Sc3HfZr2Ni6 intermetallic (#12) | PBEsol | shear modulus (VRH average): 41.18 GPa | Young's modulus (Voigt–Reuss–Hill average): 112.3 GPa | Poisson's ratio (Voigt–Reuss–Hill average): 0.364 | longitudinal sound velocity vl (polycrystalline): 5.045 km/s | transverse sound velocity vt of the polycrystalline aggregate: 2.333 km/s | elastic-constant Debye temperature TD: 313.8 K
lithium calcium iridium hydride LiCaIrH6 (#216) | N12 | shear modulus (VRH average): 30.89 GPa | Young's modulus (Voigt–Reuss–Hill average): 76.85 GPa | elastic stiffness c11: 96.56 GPa | elastic stiffness c12: 26.80 GPa | elastic stiffness c44: 28.48 GPa
V3Si5Ge (#5) | MACE-MPA-0 (machine-learned potential) | shear modulus (VRH average): 139.7 GPa | Young's modulus (Voigt–Reuss–Hill average): 343.1 GPa | highest zone-center phonon frequency of the computed cell: 396.1 cm^-1 | mixing energy relative to VGe2 and VSi2 in the P6222 structure: 14.47 meV/atom | Poisson's ratio (Voigt–Reuss–Hill average): 0.228 | longitudinal sound velocity vl (polycrystalline): 8.715 km/s
LaYMn2Rh2P4 (#21) | MACE-MPA-0 (machine-learned potential) | shear modulus (VRH average): 58.91 GPa | Young's modulus (Voigt–Reuss–Hill average): 150.3 GPa | Poisson's ratio (Voigt–Reuss–Hill average): 0.276 | longitudinal sound velocity vl (polycrystalline): 5.194 km/s | transverse sound velocity vt of the polycrystalline aggregate: 2.891 km/s | elastic-constant Debye temperature TD: 382.6 K
strontium magnesium oxide SrMgO2 (#152) | rigid-ion Morse (force field) | shear modulus (VRH average): 21.06 GPa | Young's modulus (Voigt–Reuss–Hill average): 57.98 GPa | elastic stiffness c11: 118.1 GPa | elastic stiffness c12: 79.55 GPa | elastic stiffness c13: 56.90 GPa | elastic stiffness c33: 95.13 GPa
Sr8N4Se (#216) | PET-OMat-S (machine-learned potential) | shear modulus (VRH average): 27.98 GPa | Young's modulus (Voigt–Reuss–Hill average): 59.48 GPa | elastic stiffness c11: 51.12 GPa | elastic stiffness c12: 8.46 GPa | elastic stiffness c44: 33.55 GPa | highest zone-center phonon frequency of the computed cell: 394.6 cm^-1
yttrium palladium telluride YPd5Te (#123) | PBEsol | shear modulus (VRH average): 38.24 GPa | Young's modulus (Voigt–Reuss–Hill average): 105.1 GPa | elastic stiffness c11: 172.6 GPa | elastic stiffness c12: 115.3 GPa | elastic stiffness c13: 127.9 GPa | elastic stiffness c33: 163.5 GPa
RbCdIrBr5Cl (P1) | MACE-MPA-0+D3(BJ) (machine-learned potential) | shear modulus (VRH average): 6.30 GPa | Young's modulus (Voigt–Reuss–Hill average): 16.37 GPa | highest zone-center phonon frequency of the computed cell: 293.5 cm^-1 | mixing energy relative to RbCdIrCl6 and RbCdIrBr6 in the P312 structure: -0.941 meV/atom | Poisson's ratio (Voigt–Reuss–Hill average): 0.299 | longitudinal sound velocity vl (polycrystalline): 2.194 km/s
titanium zirconium molybdenum carbide TiZr3Mo2C3 (#156) | MACE-MPA-0 (machine-learned potential) | shear modulus (VRH average): 45.57 GPa | Young's modulus (Voigt–Reuss–Hill average): 124.0 GPa | elastic stiffness c11: 286.2 GPa | elastic stiffness c12: 97.18 GPa | elastic stiffness c13: 87.30 GPa | elastic stiffness c33: 225.0 GPa
ZnInGaTe2S2 (P1) | MACE-MPA-0 (machine-learned potential) | shear modulus (VRH average): 18.72 GPa | Young's modulus (Voigt–Reuss–Hill average): 47.59 GPa | highest zone-center phonon frequency of the computed cell: 295.8 cm^-1 | mixing energy relative to ZnInGaTe4 and ZnInGaS4 in the I-4 structure: 29.58 meV/atom | Poisson's ratio (Voigt–Reuss–Hill average): 0.271 | longitudinal sound velocity vl (polycrystalline): 3.542 km/s
BaSrAuBi intermetallic (#216) | PET-OMAD-S (machine-learned potential) | shear modulus (VRH average): 16.60 GPa | Young's modulus (Voigt–Reuss–Hill average): 43.11 GPa | elastic stiffness c11: 69.91 GPa | elastic stiffness c12: 18.40 GPa | elastic stiffness c44: 12.29 GPa | Poisson's ratio (Voigt–Reuss–Hill average): 0.298
Hf4CoPd intermetallic (#123) | MACE-MPA-0 (machine-learned potential) | shear modulus (VRH average): 53.32 GPa | Young's modulus (Voigt–Reuss–Hill average): 140.6 GPa | elastic stiffness c11: 204.5 GPa | elastic stiffness c12: 70.05 GPa | elastic stiffness c13: 106.9 GPa | elastic stiffness c33: 187.8 GPa
RuCu2Al (Pmmm) | PET-OMAD-S (machine-learned potential) | shear modulus (VRH average): 75.70 GPa | Young's modulus (Voigt–Reuss–Hill average): 198.5 GPa | Poisson's ratio (Voigt–Reuss–Hill average): 0.311 | longitudinal sound velocity vl (polycrystalline): 5.683 km/s | transverse sound velocity vt of the polycrystalline aggregate: 2.975 km/s | elastic-constant Debye temperature TD: 428.2 K
Zn4S3Te (#156) | Stillinger-Weber (force field) | shear modulus (VRH average): 35.87 GPa | Young's modulus (Voigt–Reuss–Hill average): 96.80 GPa | elastic stiffness c11: 188.3 GPa | elastic stiffness c12: 97.05 GPa | elastic stiffness c13: 71.59 GPa | elastic stiffness c33: 131.5 GPa
Ta3V3N4 (P4mm) | PET-OMat-S (machine-learned potential) | shear modulus (VRH average): 94.57 GPa | Young's modulus (Voigt–Reuss–Hill average): 256.1 GPa | elastic stiffness c11: 475.6 GPa | elastic stiffness c12: 255.9 GPa | elastic stiffness c13: 174.0 GPa | elastic stiffness c33: 478.0 GPa
Cd5STe4 (#119) | r²SCAN | shear modulus (VRH average): 14.36 GPa | Young's modulus (Voigt–Reuss–Hill average): 38.85 GPa | elastic stiffness c11: 68.68 GPa | elastic stiffness c12: 26.86 GPa | elastic stiffness c13: 37.95 GPa